DFT results

According to PBEsol ΔSCF on r²SCAN+rVV10 geometries, a Zr atom (bonded to 4 N, and to O of the surface) of intact adsorbed Zr(NEtMe)4 on dried amorphous SiO2, with strained, exposed Si and 1.4 free OH per nm² (coverage 0.69 per nm²) (remark: its lab check passed, but had no case like this; one small patch, and a learned potential made the glass; the surface is metastable, as it has a lower form; its calibration, in a metal, may not carry over; at best metastable, as a reacted form is lower; less sure for a transition metal in a compound) has a binding energy Eb of the zirconium 3d5/2 level with respect to the vacuum level of the surface without adsorbates (calibrated to one measured line) of 185.84 eV.

According to RPBE ΔSCF on r²SCAN+rVV10 geometries, a Zr atom (bonded to 4 N, and to Cu of the surface) of intact adsorbed Zr(NEtMe)4 on clean Cu(111) surface (surface concentration Γ = 0.67 nm⁻²) (remark: its lab check passed, but had no case like this; its calibration, in a metal, may not carry over; less sure for a transition metal in a compound) has a Zr 3d5/2 core-level binding energy (CLBE, Fermi-level reference, aligned to one measured peak) of 180.38 eV.

At the HSE06 ΔSCF on r²SCAN+rVV10 geometries level, a surface Zr atom (bonded to 6 O, and to C and F of the adsorbate; 1.3 Å below the adsorbate-free surface's top heavy atom) beside intact adsorbed hexafluorobutadiene on bare monoclinic ZrO2(-111) (coverage 0.75 per nm²) (remark: its lab check passed, but had no case like this; its calibration, in a metal, may not carry over; at best metastable, as a reacted form is lower; less sure for a transition metal in a compound) shows a binding energy Eb of the zirconium 3d5/2 level with respect to the vacuum level of the surface without adsorbates (calibrated to one measured line) of 186.47 eV.

At the r²SCAN ΔSCF on r²SCAN+rVV10 geometries level, a Zr atom (bonded to 4 N, and to 2 F of the surface) of intact adsorbed Zr(NMe2)4 on fluorinated monoclinic HfO2(-111), with 18.3 F per nm² (coverage 0.76 per nm²) (remark: its lab check passed, but had no case like this; the surface is metastable, as it has a lower form; its calibration, in a metal, may not carry over; a bond of the surface opens; less sure for a transition metal in a compound) shows a binding energy Eb of the zirconium 3d5/2 level with respect to the vacuum level of the surface without adsorbates (calibrated to one measured line) of 187.80 eV.

According to r²SCAN ΔSCF on r²SCAN+rVV10 geometries, a Zr atom (bonded to 4 N, and to Ni and Si of the surface) of intact adsorbed Zr(NEtMe)4 on bare NiSi(010), in the setting Pnma, whose b is the shortest axis (coverage 0.44 per nm²) (remark: its lab check passed, but had no case like this; the thin slab distorts; the surface is metastable, as it has a lower form; partly dissociated, with a bond stretched by over 18%; its calibration, in a metal, may not carry over; less sure for a transition metal in a compound) has a Zr 3d5/2 core-level binding energy (CLBE, Fermi-level reference, aligned to one measured peak) of 180.70 eV.